DFT results

D022 vanadium trialuminide in #139, uniaxially strained by +0.8% along [100]; r2SCAN; unit cell dimension c 8.234 Å; mass per unit volume 3.776 g/cm³; mean nearest-neighbour distance 2.654 Å; shortest Al nearest-neighbour distance 2.654 Å; distance from aluminum to the furthest atom in its first coordination sphere 2.796 Å; mean ε_trans -0.193 % [lab value: unstrained VAl3 (D022, I4/mmm): a = 3.78, c = 8.321 Å]
YGaN2 in P-4m2, +0.5% uniaxial strain along [100]; r2SCAN; unit cell dimension c 4.838 Å; mass per unit volume 5.280 g/cm³; mean nearest-neighbour distance 2.074 Å; shortest Ga nearest-neighbour distance 2.022 Å; distance from gallium to the furthest atom in its first coordination sphere 2.027 Å; mean ε_trans -0.166 %
Ga3In2Bi5 in #119, (100) in-plane biaxial strain of +0.8%; r2SCAN; unit cell dimension c 32.88 Å; mass per unit volume 7.049 g/cm³; mean nearest-neighbour distance 2.805 Å; shortest Ga nearest-neighbour distance 2.775 Å; distance from gallium to the furthest atom in its first coordination sphere 2.791 Å; strain perpendicular to the (100) plane -0.617 %
Cs4TlI4Cl in #79, uniaxially strained by -0.8% along [100]; HSE06; unit cell dimension c 7.781 Å; mass per unit volume 3.917 g/cm³; mean nearest-neighbour distance 3.449 Å; shortest Tl nearest-neighbour distance 3.011 Å; distance from thallium to the furthest atom in its first coordination sphere 3.011 Å; mean ε_trans 0.196 %
Al2CO in R-3m, +3% biaxial strain in the (11-20) plane; HSE06; unit cell dimension c 30.09 Å; mass per unit volume 3.302 g/cm³; mean nearest-neighbour distance 1.977 Å; shortest C nearest-neighbour distance 1.942 Å; distance from carbon to the furthest atom in its first coordination sphere 2.309 Å; strain perpendicular to the (11-20) plane -1.466 % [lab value: unstrained Al2CO (wurtzite, P63mc): density = 3.09 g/cm³ (X-ray density)]
NOClF4 in #108, P = 3 GPa; HSE06+D3 (remark: doubtful: two programs disagree under rVV10); unit cell dimension c 10.12 Å
MgTlSb in #129; r2SCAN (remark: doubtful); unit cell dimension c 7.552 Å
LaTiPt2Zn in I-4m2, +0.75% biaxial strain in the (100) plane; r2SCAN; unit cell dimension c 12.07 Å; mass per unit volume 10.74 g/cm³; mean nearest-neighbour distance 2.713 Å; shortest La nearest-neighbour distance 3.181 Å; distance from lanthanum to the furthest atom in its first coordination sphere 3.192 Å; strain perpendicular to the (100) plane -1.311 %